First-principles data

According to r2SCAN+SOC, Ni2AuIn2 (P3m1) (at 16 GPa) has a density of states N(E) averaged over approximately E_F ± 0.2 eV of 0.452 states/eV per atom.
According to r2SCAN+D3(BJ), In5PAs4 (R-3m, No. 166) (remark: doubtful) has a density of states N(E) averaged over approximately E_F ± 0.2 eV of 0.465 states/eV per atom.